Simulation summary

Al–Se pair (neutral atoms, isolated), pair potential normalized to the Coulomb repulsion of the bare nuclei, lowest electronic state obtained
functional: scalar-relativistic r²SCAN
remark: not checked against measurements
screening function of the repulsive pair potential at 0.2 Å: 0.265
screening function of the repulsive pair potential at 0.25 Å: 0.207
screening function of the repulsive pair potential at 0.3 Å: 0.162
screening function of the repulsive pair potential at 0.35 Å: 0.128
screening function of the repulsive pair potential at 0.4 Å: 0.103
screening function of the repulsive pair potential at 0.45 Å: 0.0847

Mg–Tc pair (neutral atoms, isolated), pair potential normalized to the Coulomb repulsion of the bare nuclei, lowest electronic state obtained
functional: scalar-relativistic r²SCAN
remark: not checked against measurements; r2SCAN's free Tc atom has a configuration that isn't the lowest in CCSD(T)
screening function of the repulsive pair potential at 0.9 Å: 0.0174
screening function of the repulsive pair potential at 1 Å: 0.0127
screening function of the repulsive pair potential at 1.1 Å: 0.00915
screening function of the repulsive pair potential at 1.2 Å: 0.00648
screening function of the repulsive pair potential at 1.3 Å: 0.00462
screening function of the repulsive pair potential at 1.4 Å: 0.00332

H–La pair (neutral atoms, isolated), pair potential normalized to the Coulomb repulsion of the bare nuclei, lowest electronic state obtained
functional: scalar-relativistic r²SCAN
remark: not checked against measurements; r2SCAN's free La atom has a configuration that isn't the lowest in CCSD(T)
screening function of the repulsive pair potential at 1.6 Å: -0.00318

Ar–Xe pair (neutral atoms, isolated), pair potential normalized to the Coulomb repulsion of the bare nuclei, lowest electronic state obtained
functional: scalar-relativistic r²SCAN
remark: this method missed its lab check on noble gases' repulsion below 80 eV
screening function of the repulsive pair potential at 3.25 Å: 3.3e-05
screening function of the repulsive pair potential at 3.5 Å: 1.15e-05
screening function of the repulsive pair potential at 3.75 Å: 2.28e-06

an isolated pair of neutral C and Y atoms, lowest electronic state found, the interaction energy over the bare nuclei's repulsion
functional: scalar-relativistic r²SCAN
remark: not checked against measurements
screening function of the repulsive pair potential at 0.125 Å: 0.404
screening function of the repulsive pair potential at 0.15 Å: 0.350
screening function of the repulsive pair potential at 0.2 Å: 0.271
screening function of the repulsive pair potential at 0.25 Å: 0.220
screening function of the repulsive pair potential at 0.3 Å: 0.178
screening function of the repulsive pair potential at 0.35 Å: 0.143

Co–Zr pair (neutral atoms, isolated), pair potential normalized to the Coulomb repulsion of the bare nuclei, lowest electronic state obtained
functional: scalar-relativistic r²SCAN
remark: not checked against measurements; r2SCAN's free Co atom has a configuration that isn't the lowest in CCSD(T); r2SCAN's free Zr atom has a configuration that isn't the lowest in CCSD(T)
screening function of the repulsive pair potential at 0.9 Å: 0.00959
screening function of the repulsive pair potential at 1 Å: 0.00619
screening function of the repulsive pair potential at 1.1 Å: 0.00395
screening function of the repulsive pair potential at 1.2 Å: 0.00243
screening function of the repulsive pair potential at 1.3 Å: 0.00140
screening function of the repulsive pair potential at 1.4 Å: 0.000707

Sr–Zr pair (neutral atoms, isolated), pair potential normalized to the Coulomb repulsion of the bare nuclei, lowest electronic state obtained
functional: scalar-relativistic r²SCAN
remark: not checked against measurements
screening function of the repulsive pair potential at 0.3 Å: 0.130
screening function of the repulsive pair potential at 0.35 Å: 0.101
screening function of the repulsive pair potential at 0.4 Å: 0.0812
screening function of the repulsive pair potential at 0.45 Å: 0.0667
screening function of the repulsive pair potential at 0.5 Å: 0.0530
screening function of the repulsive pair potential at 0.6 Å: 0.0346

an isolated pair of neutral Ca and Rh atoms, lowest electronic state found, the interaction energy over the bare nuclei's repulsion
functional: scalar-relativistic r²SCAN
remark: not checked against measurements
screening function of the repulsive pair potential at 2 Å: -0.000352

F–Ca pair (neutral atoms, isolated), pair potential normalized to the Coulomb repulsion of the bare nuclei, lowest electronic state obtained
functional: scalar-relativistic r²SCAN
remark: not checked against measurements
screening function of the repulsive pair potential at 0.4 Å: 0.130
screening function of the repulsive pair potential at 0.45 Å: 0.110
screening function of the repulsive pair potential at 0.5 Å: 0.0909
screening function of the repulsive pair potential at 0.6 Å: 0.0596
screening function of the repulsive pair potential at 0.7 Å: 0.0387
screening function of the repulsive pair potential at 0.8 Å: 0.0255

He–Co pair (neutral atoms, isolated), pair potential normalized to the Coulomb repulsion of the bare nuclei, lowest electronic state obtained
functional: scalar-relativistic r²SCAN
remark: not checked against measurements; r2SCAN's free Co atom has a configuration that isn't the lowest in CCSD(T)
screening function of the repulsive pair potential at 1 Å: 0.0106
screening function of the repulsive pair potential at 1.1 Å: 0.00696
screening function of the repulsive pair potential at 1.2 Å: 0.00467
screening function of the repulsive pair potential at 1.3 Å: 0.00326
screening function of the repulsive pair potential at 1.4 Å: 0.00237
screening function of the repulsive pair potential at 1.5 Å: 0.00167

Ga–Sn pair (neutral atoms, isolated), pair potential normalized to the Coulomb repulsion of the bare nuclei, lowest electronic state obtained
functional: scalar-relativistic r²SCAN
remark: not checked against measurements
screening function of the repulsive pair potential at 1.3 Å: 0.00249
screening function of the repulsive pair potential at 1.4 Å: 0.00172
screening function of the repulsive pair potential at 1.5 Å: 0.00118
screening function of the repulsive pair potential at 1.6 Å: 0.000785
screening function of the repulsive pair potential at 1.8 Å: 0.000296
screening function of the repulsive pair potential at 2 Å: 3.96e-05

Ta–Ta pair (neutral atoms, isolated), pair potential normalized to the Coulomb repulsion of the bare nuclei, lowest electronic state obtained
functional: scalar-relativistic r²SCAN
remark: not checked against measurements; lacks spin-orbit coupling, which matters here
screening function of the repulsive pair potential at 1.1 Å: 0.00217
screening function of the repulsive pair potential at 1.2 Å: 0.00141
screening function of the repulsive pair potential at 1.3 Å: 0.000899
screening function of the repulsive pair potential at 1.4 Å: 0.000553
screening function of the repulsive pair potential at 1.5 Å: 0.000321
screening function of the repulsive pair potential at 1.6 Å: 0.000163

Sc–Hf pair (neutral atoms, isolated), pair potential normalized to the Coulomb repulsion of the bare nuclei, lowest electronic state obtained
functional: scalar-relativistic r²SCAN
remark: not checked against measurements; lacks spin-orbit coupling, which matters here
screening function of the repulsive pair potential at 1 Å: 0.00614
screening function of the repulsive pair potential at 1.1 Å: 0.00426
screening function of the repulsive pair potential at 1.2 Å: 0.00297
screening function of the repulsive pair potential at 1.3 Å: 0.00205
screening function of the repulsive pair potential at 1.4 Å: 0.00138
screening function of the repulsive pair potential at 1.5 Å: 0.000901

an isolated pair of neutral Cr and Ge atoms, lowest electronic state found, the interaction energy over the bare nuclei's repulsion
functional: scalar-relativistic r²SCAN
remark: not checked against measurements
screening function of the repulsive pair potential at 0.6 Å: 0.0369
screening function of the repulsive pair potential at 0.7 Å: 0.0256
screening function of the repulsive pair potential at 0.8 Å: 0.0182
screening function of the repulsive pair potential at 0.9 Å: 0.0129
screening function of the repulsive pair potential at 1 Å: 0.00908
screening function of the repulsive pair potential at 1.1 Å: 0.00631

Zn–Br pair (neutral atoms, isolated), pair potential normalized to the Coulomb repulsion of the bare nuclei, lowest electronic state obtained
functional: scalar-relativistic r²SCAN
remark: not checked against measurements
screening function of the repulsive pair potential at 1.2 Å: 0.00343
screening function of the repulsive pair potential at 1.3 Å: 0.00234
screening function of the repulsive pair potential at 1.4 Å: 0.00155
screening function of the repulsive pair potential at 1.5 Å: 0.000973
screening function of the repulsive pair potential at 1.6 Å: 0.000557
screening function of the repulsive pair potential at 1.8 Å: 4.78e-05

Be–Nb pair (neutral atoms, isolated), pair potential normalized to the Coulomb repulsion of the bare nuclei, lowest electronic state obtained
functional: scalar-relativistic r²SCAN
remark: not checked against measurements
screening function of the repulsive pair potential at 0.1 Å: 0.474
screening function of the repulsive pair potential at 0.125 Å: 0.408
screening function of the repulsive pair potential at 0.15 Å: 0.354
screening function of the repulsive pair potential at 0.2 Å: 0.275
screening function of the repulsive pair potential at 0.25 Å: 0.223
screening function of the repulsive pair potential at 0.3 Å: 0.184